[r2SCAN+rVV10] OH-terminated amorphous Al2O3 (7.2 OH nm⁻²), WOCl4 adsorbed, supercell area of 1.11 nm² (remark: includes a surface proton's move; one patch of a glass that a learned potential made; the slab has a lower form): shortest distance from the molecule's W to the surface's O = 2.02 Å, shortest distance from the molecule's Cl to the surface's H = 2.09 Å, shortest distance from the molecule's O to the surface's H = 2.17 Å, elongation of the molecule's most stretched W-Cl bond on adsorption = 12 %, net Bader charge of the adsorbed molecule = -0.21 e